First-principles data

compound & space group & case & functional & calculated band-gap energy [eV] \\
\hline
indium aluminum antimonide (In$_{6}$AlSb$_{7}$) & R3m, rhombohedral & -0.75% uniaxial strain along [1-100] & HSE06 hybrid DFT & 0.48 \\
Li6UO6 & R-3m & - & HSE06 hybrid DFT & 4.06 \\